PBE0-D3(BJ)//ωB97X-D3(BJ) predicts that Ge–OH bond cleavage in gas-phase Ge(OH) (remark: not checked against measurements; an atom's spin-orbit lowering may be too small) has a bond dissociation energy at 0 K of 4.14 eV.
DFT-r2SCAN predicts that a Ga atom (with a share of the trapped electrons; neighbours O at 1.86, 1.89 and 1.96 Å; nearest metal In at 2.74 Å; 2.82 Å from the defect) at interstitial H (charge -1; as a hydroxyl; nearest metals Ga at 2.5 Å, Ga at 2.7 Å, In at 2.7 Å, Zn at 2.7 Å and Ga at 2.8 Å) in amorphous InGaZnO4 (remark: not checked against measurements; a learned potential made the glass; it may ionize in a larger cell; metals trap two of the electrons, and in HSE06 such forms are almost never as stable as charge +1; includes a lasting rearrangement of the glass; without the cell's charged background, about 0.2 eV higher per unit of positive charge; with the core hole its sign may differ) has an initial-state Ga 1s binding-energy shift (relative to its element's mean in the defect-free film) of -0.03 eV and an initial-state Ga 1s binding-energy shift (relative to the same atom without the defect) of -0.07 eV.
PBEsol (partly with r²SCAN force constants) + T-matrix and Boltzmann transport gives an iodine substitutional on phosphorus in indium phosphide (InP) (charge +2, no free-carrier scattering, 1e20 defects/cm³) (remark: the same calculation in r2SCAN missed its lab check on dopants that give free carriers; the defect's scattering is probably a little low) a reduction of the lattice thermal conductivity at 300 K of 68 % and an added thermal resistivity at 300 K of 41 m K/kW.
r²SCAN-D4//ωB97X-D3(BJ) gives O atom elimination from VOCl2 upon gas-phase electron capture to leave the VCl2⁻ anion (remark: not checked against measurements) a thermochemical threshold energy at 0 K of 4.67 eV.
ωB97M-V/SMD//B3LYP-D4 gives the third transition state in the aqueous cleavage of the Ge-Ge bond of GeH(GeH3)F-GeH3 (a cluster model of germanium) by water (3 further explicit waters, in pure water, associative path; at this point: H transfer) an intrinsic atomic orbital charge on the central Ge of 1.09 e and an intrinsic atomic orbital charge on the leaving Ge of -0.19 e.
r²SCAN+rVV10 gives a surface O atom (bonded to H and Zn, and to In of the adsorbate; donating an H bond to O; 0.6 Å above the adsorbate-free surface's top heavy atom) beside the adsorbed product of the step O-InMe2* + H2O → O-InMe(OH)* + CH4 (earlier: InMe3 binds at O-H and loses Me as CH4) on hydroxylated (0001) surface of wurtzite ZnO with 5.6 bridging OH groups per nm² (coverage 0.92 per nm²) (remark: the slab has an unscreened polarization field; the product may have lower forms) a bond length O-H of 0.97 Å, a bond length O-Zn of 1.99 Å, a bond length O-In (to the adsorbate) of 2.15 Å and a hydrogen-bond length from H to its acceptor (donated to O) of 2.19 Å.
HSE06 ΔSCF on r²SCAN+rVV10 geometries predicts that a surface Si atom (bonded to 3 Si, and to C of the adsorbate; 0.4 Å below the adsorbate-free surface's top heavy atom) beside intact adsorbed acetone on bare Si(100), with buckled dimers (p(2×2)) (coverage 0.85 per nm²) has a core-level Si 2p3/2 binding energy (from the vacuum level of the adsorbate-free surface, calibrated to one measured line) of 104.26 eV and a core-level Si 2p3/2 binding-energy shift (relative to the substrate's own line) of -0.03 eV.
LAK on r²SCAN geometries gives a Ga atom (neighbours O at 1.93, 1.96, 1.98 and 2.04 Å; nearest metal Ga at 2.81 Å; 1.82 Å from the defect) with the most spin in its sphere at an O vacancy (charge +1; the missing O was bonded to 1 In, 2 Ga and 1 Zn; nearest metals Ga at 1.8 Å, In at 2.3 Å, Zn at 2.7 Å, Ga at 2.8 Å and Zn at 3.2 Å) in amorphous In-Ga-Zn oxide (In:Ga:Zn = 1:4:1) (remark: not checked against measurements; a learned potential made the glass; the isotropic part lacks core polarization; this form is never the stable one in HSE06) an isotropic ⁶⁹Ga hyperfine coupling of 1852 MHz, a principal ⁶⁹Ga hyperfine value (smallest in size) of 1789 MHz, a principal ⁶⁹Ga hyperfine value (middle in size) of 1790 MHz and a principal ⁶⁹Ga hyperfine value (largest in size) of 1978 MHz.
transition-state theory on optB88-vdW//r²SCAN+rVV10 (no better than guessing on published processes) predicts that the initial uptake of dichlorobis(cyclopentadienyl)hafnium after the inhibitor bis(dimethylamino)dimethylsilane (100 Pa; a layer with a one-molecule gap in each cell wherever it stays) on Cu(111) (clean) vs. a-SiO2 (4.1 OH nm⁻²) (precursor at 10 Pa) (remark: r2SCAN+rVV10 missed its lab check on sticking probabilities; first steps on ideal surfaces, not a film's selectivity; one patch of a glass that a learned potential made; the limits are for a further step that takes 1 s or no time; the reference surface relaxed to a lower form; the slab has a lower form; this approach missed its lab check on selectivity; uptake on Cu(111) may be too high; uptake on SiO2 may be too high) has a lower limit of log10 of the uptake rate on Cu(111) over that on SiO2 (150 °C) of -1.6, a lower limit of log10 of the uptake rate on Cu(111) over that on SiO2 (250 °C) of -3.3, a lower limit of log10 of the uptake rate on Cu(111) over that on SiO2 (350 °C) of -2.8, a upper limit of log10 of the uptake rate on Cu(111) over that on SiO2 (150 °C) of 5.7, a upper limit of log10 of the uptake rate on Cu(111) over that on SiO2 (250 °C) of 4.8 and a upper limit of log10 of the uptake rate on Cu(111) over that on SiO2 (350 °C) of 4.1.
one-shot HSE06 on r²SCAN+rVV10 orbitals and geometries predicts that a slab model of the orthorhombic Pca21 HfO2 (101) surface (free-standing, 8 cation layers) (polar axis c, with 3 H2O taken up on each face and 1 × (H⁺ taken off on the positive face and H⁺ added on the negative face) per 36 Å² cell) (remark: not checked against measurements; some molecules are loosely bound and turn easily; sensitive to the arrangement of H) has a change in ionisation energy from the bare film (from the bulk band edge, mean of both faces) of -0.41 eV.
DFT-r2SCAN predicts that a carbon substitutional on oxygen neighboring a carbon substitutional on oxygen in monoclinic zirconium dioxide (space group P21/c) (charge +4, at a 3-fold site of O, C1 symmetry, local vibrational mode: the 2nd highest of 3) (remark: its lab check passed, but had no case like this) has an isotope shift of the harmonic wavenumber (¹³C in place of ¹²C at both of the defect's C) of -30.0 cm-1.
r²SCAN on r²SCAN+rVV10 geometries predicts that a C atom (in C4H12NSi; bonded to 3 H and Si; one of 2 alike) of reacted SiMe3(NMe2) (split into C4H12NSi (on Ir and O) and CH3 (on O)) on Ir(111), with a quarter layer of O in fcc hollows (2×2) (coverage 0.98 per nm²) (remark: other products may be lower; the hole is probably overscreened in this small cell) has a Bader charge of C (with the core hole, counting its charge) of -1.44 e and an adsorbate's gain of Bader electrons with the core hole (which overstates the charge transfer) of 0.34.